DFT results

rubidium sodium magnesium oxide (RbNaMgO$_{2}$) in C2/c, under 15 GPa by r2SCAN+D3(BJ) => average ε$_{∞}$ 2.881, n$_{∞}$ (orientational average) 1.697
VGa3 in I4/mmm by DFT-HSE06 => min. optical phonon freq. at Γ (imag. as negative) 131.0 cm-1
NaCl-type AsGa by DFT-PBEsol => DOS within ~0.2 eV of E$_{F}$ 0.541 states/eV per atom, average Fermi velocity 9.686 10⁵ m/s, energy difference ΔE with respect to the zincblende phase 267.6 meV per atom
CaKO$_{4}$RbSn in P2/m, under biaxial strain of -1.5% in the (001) plane by DFT-r2SCAN => static dielectric constant 10
orthorhombic KRbCl2F2 in Cmcm by PBEsol+D3 => mean atomic volume 23 Å^3/atom
Al$_{3}$AsBi$_{3}$In in Pmm2 by N12 => enthalpy of formation 0.1 eV/atom
Cu$_{2}$S$_{2}$Se$_{2}$SiZn in Fmm2, under 6 GPa by DFT-r2SCAN => min. optical phonon freq. at Γ (imag. as negative) 65.43 cm-1
hafnium niobium vanadium carbide (HfNbV$_{2}$C$_{4}$) in Cmmm by TM => mean atomic volume 10 Å^3/atom
Al4Ge in I4/m by mBEEF => mean atomic volume 16 Å^3/atom
ZrMo2N3 in P-6m2 by BLYP => enthalpy of formation -0.5 eV/atom
intermetallic CoCuAg$_{8}$ in Cmmm, in the unit cell of CoCuPt$_{8}$ by DFT-HSE06 => spin polarization around the Fermi energy 2.13 %, maximum local spin moment 2.012 Bohr magnetons
intermetallic NiSn$_{2}$ in Fm$\bar{3}$m by DFT (LDA) (remark: doubtful) => DOS within ~0.2 eV of E$_{F}$ 0.387 states/eV per atom, average Fermi velocity 8.587 10⁵ m/s
SrClBr in P4/nmm by DFT-r2SCAN => calculated bandgap 4.9 eV
intermetallic Ca$_{2}$NiAuIn$_{4}$ in Amm2 by DFT-PBEsol => polycrystalline longitudinal sound velocity 3.815 km s⁻¹, transverse sound velocity v$_{t}$ of the polycrystalline aggregate 2.087 km s⁻¹, Debye characteristic temperature from elastic data 247.4 K
ZrHf3C4 in Pmmm, on the lattice of ZrNb3C4 by DFT-PBEsol => resistivity ρ at 300 K 10 μΩ cm
AlB$_{2}$P$_{4}$Sb in Pm, in the unit cell of GaAlB$_{2}$P$_{4}$ by DFT-r2SCAN => DOS within ~0.2 eV of E$_{F}$ 0.277 states/eV per atom
intermetallic CaLa$_{2}$Zn in P4/mmm by DFT-PBEsol => Debye characteristic temperature from elastic data 188.1 K
Sr2PtH4 in I4/mmm by vdW-DF3-opt1 => mean atomic volume 14 Å^3/atom
magnesium cadmium zinc oxide (Mg$_{2}$CdZn$_{2}$O$_{5}$) in R3m by DFT-r2SCAN => length of lattice vector a 3.273 Å, lattice constant c 40.80 Å, mass density 4.892 g/cc, ⟨d$_{NN}$⟩ 1.981 Å
LuAlO3 in R32, on the lattice of GaAlO3 by DFT-PBEsol => calculated bandgap 4.8 eV
Ni4Sn5Ge3 in P-43m by DFT-PBEsol (remark: without LO-TO splitting) => highest optical phonon frequency at Γ 219 cm-1
LaYTl2S4 in P2/m, +2.4% biaxial strain in the (001) plane by DFT-r2SCAN => mean atomic volume 29 Å^3/atom
intermetallic CuSnBi in P6$_{3}$mc, under 2 GPa by WC => DOS within ~0.2 eV of E$_{F}$ 0.425 states/eV per atom
magnesium gallium selenide (Mg$_{2}$Ga$_{2}$Se$_{5}$) in P$\bar{3}$m1 by rev-vdW-DF2 => stiffness matrix element C13 15.24 GPa, stiffness matrix element C33 58.37 GPa, stiffness matrix element C44 12.99 GPa, ν$_{VRH}$ 0.278